DFT results

crystal & system & functional & remark & result \\
\hline
a-SiO$_{2}$ with 4.1 OH/nm² & reaction O-H* + O-SiMe2(NMe2)* → (O)2SiMe2* + HNMe2 (later ligand exchange; following O-H* + SiMe2(NMe2)2 → O-SiMe2(NMe2)* + HNMe2; the grafted Si is bonded to one O of the surface), lateral cell area of 1.45 nm² & r2SCAN+rVV10 & this method missed its lab check on barriers; a lower path may exist; one patch of a glass that a learned potential made & activation barrier 0.82 eV; reverse barrier (from the adsorbed products) 0.94 eV \\
Si(100)-(2×1), with one F on each dimer atom & etch step (*Si)2(*SiF)Si• + CH3F(g) → (*Si)2(*SiF)SiF + CH3(g) (the dangling bond taking F from CH3F), 1.18 nm² cell & HSE06-D3(BJ)//r2SCAN+rVV10 & this method missed its lab check on barriers; a higher saddle may lie on the way; a lower path may exist; a structure isn't fully relaxed; its electronic state is in doubt; semilocal DFT tends to lower or remove radicals' barriers & activation barrier (from the adsorbed state) 0.83 eV; transition-state energy (relative to the separated reactants) 0.45 eV; reverse barrier (from the adsorbed products) 1.31 eV; overall barrier (largest rise from any state to a later one, desorption included) 0.83 eV \\
β-Si3N4(0001) with 6.0 NH2 and 6.0 NH per nm² & reaction N-H* + Ir(acac)3 → N-Ir(acac)2* + Hacac (first ligand exchange), 1.50 nm² cell & HSE06-D3(BJ)//r2SCAN+rVV10 with a ωB97M-V cluster correction & r2SCAN+rVV10 missed its lab check on barriers & activation barrier (from the adsorbed state) 1.81 eV; reverse barrier (from an intermediate) 1.56 eV; overall barrier (largest rise from any state to a later one, desorption included) 2.00 eV \\
clean Si(001)-2×1 & reaction SnH4(g) → SnH3* + H* (dissociative adsorption; SnH3 goes to the Ge atom and H to the Si atom) at the two atoms of one dimer (bare Si and bare Ge), 2.36 nm² cell & rev-vdW-DF2//r2SCAN+rVV10 & r2SCAN+rVV10 missed its lab check on barriers; a barrierless path may exist & activation barrier (from the adsorbed state) 0.09 eV; transition-state energy (relative to the separated reactants) -0.53 eV; reverse barrier 1.49 eV \\